a 4-atom Zn cluster on Mo(110) (lowest flat-lying form) was studied in r2SCAN+rVV10, where its minimum intra-cluster Zn-Zn bond length equals 2.62 Å, its minimum distance to surface Mo atoms equals 2.56 Å, its Σq_Bader over the cluster atoms equals -0.48 e, its Hirshfeld-partitioned net spin moment on the supported cluster equals 0.0 μB and its cluster adhesion energy referenced to the unrelaxed gas-phase cluster in its supported shape (positive means bound) equals 7.87 eV.